First-principles data

[HSE12] MgHf5 [P-62m]: DOS within ~0.2 eV of E_F = 0.422 states/eV per atom
[r2SCAN+rVV10] Ni2S3 [R-3]: DOS within ~0.2 eV of E_F = 0.612 states/eV per atom
[HSE06] delafossite PdCoO2 [R-3m]: DOS within ~0.2 eV of E_F = 0.077 states/eV per atom
[PBEsol] Co2Ag3Al3 [P4/mmm], at p = 10 GPa: DOS within ~0.2 eV of E_F = 0.453 states/eV per atom, degree of spin polarisation around E_F = 8.17 %, max. atomic spin moment m_s = 0.407 Bohr magnetons, E_MAE (easy axis > 0) = -0.003 meV/atom, MAE per unit volume (positive for easy-axis anisotropy) = -0.032 MJ/m³, element-resolved orbital moment for the most magnetic element = 0.019 Bohr magnetons
[BEEF-vdW] TiPt3Au2 [Cmmm]: DOS within ~0.2 eV of E_F = 0.506 states/eV per atom
[PBEsol] Pt2Fe5Pd3 [P2/m], on the lattice of Mn2Fe5Pd3: DOS within ~0.2 eV of E_F = 0.567 states/eV per atom, degree of spin polarisation around E_F = -34.19 %, max. atomic spin moment m_s = 2.804 Bohr magnetons
[PBEsol] PtCo2 [Fd-3m], spins up-up-down-down: DOS within ~0.2 eV of E_F = 2.213 states/eV per atom, max. atomic spin moment m_s = 1.235 Bohr magnetons
[LDA] Fe3GaIn2 [P4/mmm] (remark: doubtful: it relaxed to a cell whose proportions differ from the given one's by over 8%): DOS within ~0.2 eV of E_F = 1.226 states/eV per atom, degree of spin polarisation around E_F = -61.89 %, G_VRH = 59.06 GPa, Hill Young's modulus E_H = 155.8 GPa, C11 = 202.3 GPa, C12 = 121.4 GPa